Calculated properties

[r2SCAN] amorphous In-Zn oxide (In:Zn = 1:3), In atom (neighbours O at 2.07, 2.10, 2.21, 2.21 and 2.27 Å; nearest metal Zn at 3.37 Å; 4.42 Å from the defect) at an O vacancy (charge +1; the missing O was bonded to 2 In and 2 Zn; nearest metals In at 1.8 Å, In at 2.3 Å, Zn at 2.5 Å, Zn at 2.9 Å and Zn at 2.9 Å) (remark: a learned potential made the glass; it may ionize in a larger cell; this form is never the stable one in HSE06): atomic s spin population ρs in the PAW sphere = 0.003 electrons, atomic p spin population (PAW sphere) = 0.000 electrons, on-site d spin population (PAW sphere) = 0.000 electrons
[r²SCAN ΔSCF on r²SCAN+rVV10 geometries] H/Ru(0001) (1 ML, fcc hollow), C atom (in C7H20NSi, which has no bond to the surface; bonded to 3 H and Si; C-Si 1.85 Å; one of 2 alike) of reacted SiMe3(NEt2) (turned into C7H20NSi (with H from the slab, with no bond to the surface)), adsorption density 0.99 nm⁻² (remark: not checked against measurements; other products may be lower; the hole is probably overscreened in this small cell; a charge-transfer final state, so the main line may lie higher): core-level C 1s binding-energy shift (relative to C bonded to 3 H and Si in gaseous SiMe3(NEt2), after adding the adsorbate-free surface's work function) = 0.97 eV, final-state (screening) part of the C 1s shift (relative to C bonded to 3 H and Si in gaseous SiMe3(NEt2), after adding the adsorbate-free surface's work function) = -1.42 eV
[rev-vdW-DF2] CH3C(CH)CH on the Si-terminated (110) surface of Mo3Si (remark: this method missed its lab check): ΔEf [CH4(g)/H2(g) reference] = 3.20 eV
[optB86b-vdW on r²SCAN geometries] cubic W [#229], vacancy-mediated Ag diffusion, on the W sublattice, in a pair with one W vacancy (remark: not checked against measurements): Em (3D) = 1.76 eV, highest saddle-point energy for solute jumps, relative to the most stable solute–vacancy pair = 0.56 eV, solute–vacancy binding energy (positive = attractive) = 0.56 eV